Er-Pd-Al compound ErPdAl in Pnma by r²SCAN -> 5d-projected electron count per Er site in the occupied bands 2.0, Er 5d-band center vs. EF (occupied states) -2.62 eV, 4d-projected electron count per Pd site in the occupied bands 9.2, Pd 4d-band center vs. EF (occupied states) -4.00 eV, 3p-projected electron count per Al site in the occupied bands 2.3, Al 3p-band center vs. EF (occupied states) -2.84 eV
Bi7Nb3O18 (bismuth niobium oxide) in P1 by r²SCAN -> 6s-projected electron count per Bi site in the occupied bands 1.8, centre of gravity of the occupied Bi 6s states with respect to the top of the valence band -8.17 eV, 6p-projected electron count per Bi site in the occupied bands 1.3, centre of gravity of the occupied Bi 6p states with respect to the top of the valence band -3.70 eV, 4d-projected electron count per Nb site in the occupied bands 2.5, centre of gravity of the occupied Nb 4d states with respect to the top of the valence band -4.10 eV